Compound & System & Theory & Remark & Result \\
\hline
gas-phase reaction Ge(acnac)2 → Ge(acnac) + acnac & acnac: 4-methylamino-3-penten-2-onato & a collision-limit estimate on ωB97M(2)//PBE0-D3(BJ) & not checked against measurements & log₁₀ of the upper-bound high-pressure-limit rate coefficient in s⁻¹ at 200 °C -13.1; log₁₀ of the upper-bound high-pressure-limit rate coefficient in s⁻¹ at 300 °C -7.1; log₁₀ of the upper-bound high-pressure-limit rate coefficient in s⁻¹ at 400 °C -2.9 \\
low quartz (silica) & Cd$_{Si}$, spin-polarized, total moment 1 μB at charge state +1 and 0 μB at charge state 0 & hybrid DFT (HSE06) & it has rearranged away from the named sites; the same atoms are lower as another defect; such barriers missed their lab check, and real ones can be far lower & ΔE$_{b}$ for hole capture, q = 0 (classical, from potential energy curves along the configuration coordinate) 0.03 eV; Marcus barrier height for hole trapping at the defect with charge 0 0.00 eV \\